Calculated properties

Hf3TeS2H3Br3 in Cm / rVV10 / V/N: 19.6 Å^3/atom